Calculated properties

Calculations on vacancy-mediated La diffusion in silver (Fm-3m, No. 225) (on Ag's site, paired with a vacancy of Ag) with PBEsol on r²SCAN geometries (remark: the same calculation in r2SCAN missed its lab check on differences between solutes) yield an Ea for diffusion, equilibrium cv of 1.29 eV and an Ea for diffusion at constant cv of 0.30 eV.
Calculations on an O vacancy plus H close to the interface between orthorhombic-phase Hf0.5Zr0.5O2(100) and amorphous SiO2 (3.0 Å into the orthorhombic Hf0.5Zr0.5O2 from interface 1) with r²SCAN (remark: one site in one model; includes a wider rearrangement of the stack; not checked against measurements) yield a binding energy (positive if bound) relative to interstitial H 6.2 Å into the orthorhombic Hf0.5Zr0.5O2 (Fermi level at the CBM of orthorhombic Hf0.5Zr0.5O2) of 0.14 eV.
Calculations on the aqueous cleavage of the Ti-O bond of TiF3-OSi(OH)3 (a cluster model of a silicate of Ti) by H2O2 (keeping its O-O bond) (3 further explicit waters, etchant at 1 mol/L, a path on which the metal first binds the new group) with PBE0-D3(BJ)/SMD//B3LYP-D4 (remark: this method missed its lab check; in ωB97M-V/SMD it lies below a neighboring minimum, so is no barrier from that side; includes the metal's uptake of water; the metal may hold too few waters; forms with a further bridge, which can be much lower, were left out) yield a relative Gibbs energy of TS2 (hydrogen transfer, 25 °C, separated reactants as zero) of -12.0 kJ/mol, a G_rel of the 3rd TS (H transfer, T = 25 °C, zero at separated reactants) of -18.1 kJ/mol and a TS4 Gibbs energy ΔG referenced to the separate reactants at 25 °C (transfer of hydrogen) of -20.6 kJ/mol.
Calculations on a 2-atom Mn cluster on bare β-Si3N4(0001) (lowest form found, unreacted with the surface) with GGA-PBEsol (remark: the same calculation in r2SCAN+rVV10 missed its lab check; the flat form may be barely stable, or a saddle; the surface is metastable, as it has a lower form) yield a binding energy per atom relative to isolated adatoms (positive = bound) of -0.43 eV, a single-atom removal energy, referenced to an isolated adatom on the surface of -0.85 eV and a binding energy per atom relative to free atoms (positive = bound) of 4.36 eV.
With r²SCAN+rVV10, we obtain for Se-site Ti in free-standing InSe single layer (remark: the same atoms are lower as another defect; a lower bound, as the guest's own compounds aren't counted; not checked against measurements) an E_f(q = 0), In-rich, μ_Ti = μ(hcp Ti) of 2.67 eV and an E_f(q = 0), Se-rich, μ_Ti = μ(hcp Ti) of 3.86 eV.
Calculations on gaseous TiH2Cl2 (name: dichlorodihydridotitanium) with binary-encounter-Bethe (BEB) theory on Hartree-Fock orbitals with an ωB97M-V threshold (remark: not checked against measurements) yield a total ionisation cross section σ_ion for 12 eV electrons of 0.0217 Å².
With r²SCAN on HSE06 geometries, we obtain for the Ag_{Mg} defect in magnesium oxide (charge +2, spin 1/2, about D4h symmetry, nucleus: Mg with 6 O at 2.04 to 2.11 Å, 4.28 Å from the atom with the most spin, mean of 2 alike) (remark: the isotropic part lacks core polarization) a ²⁵Mg Fermi contact term a_iso of -1.31 MHz and a ²⁵Mg axial hyperfine parameter b (A∥ = a + 2b) of -0.59 MHz.
Calculations on an antipolar Pbca Hf0.5Zr0.5O2 (211) slab in vacuum (5 cation layers) (indexed on a 10.0 × 5.2 × 5.1 Å cell, Hf and Zr in alternate planes, with 4 × (O replaced by NH) on each face per 90 Å² cell) with r²SCAN+rVV10 (remark: not checked against measurements) yield a surface stress along the 7.29 Å cell edge (tensile positive) of 3.17 N/m, a surface stress ⊥ 7.29 Å cell edge (+ tensile, − compressive) of 3.03 N/m and an absolute off-diagonal component of the surface stress tensor, with one axis along the 7.29 Å cell edge of 0.16 N/m.
With GGA-PBEsol, we obtain for the band of the Si-O stretch of OH bonded to Si (mixed with the motion of the slab's own bonds; the higher in wavenumber of 2 such; one mode per cell) at the reacting site before the step O-H* + O-Si(nPr)Cl2* → (O)2Si(nPr)Cl* + HCl (earlier: Si(nPr)Cl3 binds at O-H and loses Cl as HCl) on OH-terminated amorphous SiO2 (4.1 OH nm⁻²) (1.5 nm² cell) (remark: not checked against measurements; one small patch, and a learned potential made the glass) an out-of-plane IR intensity per cell of 5.6 km/mol.
With PBEsol ΔSCF on HSE06 geometries, we obtain for a Hf atom (bonded to 6 O at 1.95 to 2.33 Å; 2.2 Å from the defect's centre; 1.1 Å into the monoclinic HfO2 from the interface) at an O vacancy (charge +1; spin moment 1 μB; 0.8 Å into the monoclinic HfO2 from the interface) in a stack of (001)-oriented monoclinic HfO2 on amorphous SiO2 (remark: atoms' shifts narrowly missed their lab check; one small model of the interface; the frozen core made Hf's shifts 21% too large in test molecules) an initial-state contribution to the Hf 4f core-level shift relative to the same atom without the defect of 0.64 eV.
Calculations on an As dangling bond (backed by two Ga and one As) with added F near the interface of Al2O3 on As-terminated GaAs(001) (1.2 Å into the GaAs from interface 2, the lower As-terminated (001) face of GaAs against Al2O3) with HISS (remark: one site in one model; the site was built around H, so may be tight; a lower structure may be missing; the passivant doesn't stay bonded at the defect; the defect moves or rebonds away from this site; its depth differs with its charge; not checked against measurements) yield a ΔE_rxn for passivation at EF = (EC + EV)/2 of GaAs (molecular F2 reservoir, negative = exothermic) of -3.68 eV and a passivation energy ΔE_pass with HF as precursor and 1/2 H2 as by-product (negative = exothermic), EF at midgap of GaAs of -0.64 eV.
Calculations on a Zn atom (neighbours O at 1.80, 1.84 and 2.06 Å; nearest metal Ga at 2.75 Å; 2.06 Å from the defect) at an O vacancy (charge +2; the missing O was bonded to 1 Ga and 3 Zn; nearest metals Ga at 2.0 Å, Zn at 2.1 Å, Zn at 2.6 Å, Zn at 2.7 Å and Ga at 3.2 Å) in amorphous Ga-Zn oxide (Ga:Zn = 1:5) with LAK ΔSCF on r²SCAN geometries (remark: not checked against measurements; a learned potential made the glass; without the cell's charged background, about 0.2 eV higher per unit of positive charge) yield a core-electron binding energy shift ΔCEBE of Zn 2p from the Zn mean in the defect-free film of 1.50 eV.
Calculations on a Zn atom (bonded to 4 O; 3.91 Å from the defect) at an O vacancy (charge 0; the missing O was bonded to 4 Zn; nearest metals Zn at 1.4 Å, Zn at 1.6 Å, Zn at 1.7 Å, Zn at 2.3 Å and Zn at 3.1 Å) in a-InZnO (In:Zn = 1:2) with LAK on r²SCAN geometries (remark: such values missed their lab check; a learned potential made the glass) yield a C_Q (e²qQ/h) of ⁶⁷Zn of 17.0 MHz.
Calculations on BP:C (F-43m, N_C = 6.7×10²⁰ cm⁻³, 1.56% of B sites) (periodic array of neutral dopants, at the undoped r2SCAN lattice, no spin-orbit coupling) with TASK on r²SCAN geometries (remark: not checked against measurements) yield a calculated bandgap of the undoped material of 1.481 eV.
Calculations on H2 on Si-terminated tetragonal WSi2(112) with 9.6 preadsorbed N atoms per nm² (1.24 nm² cell) with rev-vdW-DF2 (remark: the surface itself rearranges; the layer rearranges into a lower form than its reference; may include a further rebuilding of the surface) yield a net Bader charge of the adsorbate of -0.01 e, a work function change upon adsorption, ΔΦ of 0.00 eV and an upper end of the adsorbate's harmonic vibrational spectrum of 4243 1/cm.
With ωB97X-D3(BJ), we obtain for the TS of the silylation WO2Cl2(g) + SiHCl3(g) → WO2(SiCl3)Cl(g) + HCl(g) (singlet path) a magnitude of ν_imag of 628 1/cm, an additional inter-reactant W–H bond distance of 2.02 Å, a W-H MBO (additional reactant–reactant bond) of 0.18 and a sum of Hirshfeld atomic charges Σq over the fragment from reactant 1 of -0.08 e.